Computed values

PW91 run on zinc-blende AlP(110) slab (space group No. 216), 11.7 Å thin film (remark: doubtful: it includes the strain energy of another functional's geometry) finished: surface energy = 0.94 J/m²
DFT (PBEsol) run on PtPdGeSi (space group Pmn21), (100) surface, 3.6 Å film finished: surface energy = 1.22 J/m²
MACE-MPA-0 (machine-learned potential) run on Si₃C₂Ge(100) slab (space group No. 119), 4.9 Å thin film finished: surface energy = 1.48 J/m²
DFT (LDA) run on Pb₅S₄Se(100) slab (space group No. 12), 18.5 Å thin film (remark: doubtful: it includes the strain energy of another functional's geometry) finished: surface energy = 0.54 J/m²
MACE-MPA-0 (machine-learned potential) run on Cs₆O₂ICl(112̄0) slab (space group No. 187), 8.1 Å thin film finished: surface energy = 0.08 J/m²
r2SCAN+SOC run on WMo(010) slab (space group No. 65), 8.9 Å thin film (remark: doubtful: it includes the strain energy of another functional's geometry) finished: surface energy = 3.29 J/m²
DFT (r2SCAN) run on Hf₂TiC₃(110) slab (space group No. 139), 9.0 Å thin film finished: surface energy = 1.78 J/m²
DFT (LDA) run on Ga3AlAs4 (space group Cm), (010) surface, 7.9 Å film finished: surface energy = 0.73 J/m²
DFT (r2SCAN) run on HgMg4Te5 (space group I-4), (100) surface, 10.2 Å film finished: surface energy = 0.52 J/m²
DFT (r2SCAN) run on FeCo₃B₂(110) slab (space group No. 42), 5.5 Å thin film (remark: doubtful: it includes the strain energy of another functional's geometry) finished: surface energy = 2.75 J/m²
DFT (r2SCAN) run on Mo₃CrN₄(101̄0) slab (space group No. 164), 4.9 Å thin film (remark: doubtful: it includes the strain energy of another functional's geometry) finished: surface energy = 1.75 J/m²
DFT (PBE) run on TiNbP₂(100) slab (space group No. 44), 5.0 Å thin film finished: surface energy = 2.32 J/m²